Calculated properties

According to HISS, LaHfIr2 (P4/mmm) has a density of states within about 0.2 eV of the Fermi energy of 0.633 states/eV per atom, a mean Fermi velocity ⟨v_F⟩ of 4.624 10⁵ m/s, a G_Hill of 71.88 GPa, a polycrystalline Young's modulus (Hill) of 187.5 GPa, an elastic tensor component C11 of 268.3 GPa and an elastic tensor component C12 of 80.25 GPa.